{"formula": "β-silicon nitride", "sg": "P6₃/m", "case": "interstitial Pd atom (Pdᵢ)", "xc": "DD-RSH-CAM", "remark": "a lower state may be missing; less sure for a partly filled d or f shell; this method missed its lab check", "E(+2/+1) - E_VBM [eV]": 0.90, "E_CBM - E(+2/+1) [eV]": 5.99, "E(+1/0) - E_VBM [eV]": 2.62, "donor ionization energy (+1/0) [eV]": 4.26, "E(0/-2) - E_VBM [eV]": 5.98, "E_CBM - E(0/-2) [eV]": 0.90}
{"formula": "cubic Sc2O3", "sg": "Ia-3", "case": "Cr on Sc's site, on the 8a site with 6 O neighbours at a mean 2.12 Å", "xc": "r2SCAN with HSE06 band edges", "remark": "less sure for a partly filled d or f shell; the host's gap may be too narrow; this method missed its lab check", "E(+2/+1) - E_VBM [eV]": 0.98, "E_CBM - E(+2/+1) [eV]": 4.71, "E(+1/0) - E_VBM [eV]": 1.74, "donor ionization energy (+1/0) [eV]": 3.95, "acceptor ionization energy (0/-1) [eV]": 4.97, "E_CBM - E(0/-1) [eV]": 0.72}